First-principles data

Q: What does DFT-PBEsol give for PtCuRu2O8 [Immm, orthorhombic] (remark: without LO-TO splitting)?
A: The top zone-centre optical mode is 729 cm⁻¹.

Task: estimate the DFT-HSE06 result for PdSb2 [Fm-3m, cubic] (remark: without LO-TO splitting).
Answer: top zone-centre optical mode 118 cm⁻¹

Task: estimate the PET-OMat-S+D3(BJ) (machine-learned potential) result for HfSSe [P3m1, trigonal] (-2.4% biaxial strain in the (0001) plane, other dimensions held) (remark: without LO-TO splitting).
Answer: top zone-centre optical mode 343 cm⁻¹

Q: What does DFT-PBEsol give for Rh5Ag2 [I4/mmm, tetragonal] (+1% uniaxial strain along [001]) (remark: without LO-TO splitting)?
A: The top zone-centre optical mode is 236 cm⁻¹.

Q: What does DFT-r2SCAN give for Zn5CdMgS7 [R3m, rhombohedral] (remark: without LO-TO splitting)?
A: The top zone-centre optical mode is 408 cm⁻¹.

Task: estimate the DFT-HSE06 result for BaHBrCl [Pm] (at 2 GPa) (remark: without LO-TO splitting).
Answer: top zone-centre optical mode 4388 cm⁻¹

Task: estimate the DFT-PBEsol result for Zn4Hg3CdS8 [P3m1, trigonal] (remark: without LO-TO splitting).
Answer: top zone-centre optical mode 332 cm⁻¹

Task: estimate the DFT-PBEsol result for In4NAs3 [Amm2] (remark: without LO-TO splitting).
Answer: top zone-centre optical mode 434 cm⁻¹